barium hexafluoropalladate(IV) in #148; r2SCAN shifted to the HSE06 gap; absorption threshold for vertical transitions at α = 1 μm⁻¹ 4.59 eV; calculated E_onset − Eg 0.12 eV; absorption threshold for vertical transitions at α = 10 μm⁻¹ 6.07 eV; α at 589 nm (direct transitions only) 0.00 per μm; photovoltaic efficiency limit of a 0.5 μm film from direct optical transitions 0.0 %